* MgZnF4 (space group Cmmm): PBE+D3(BJ) average electron effective mass 0.51 mₑ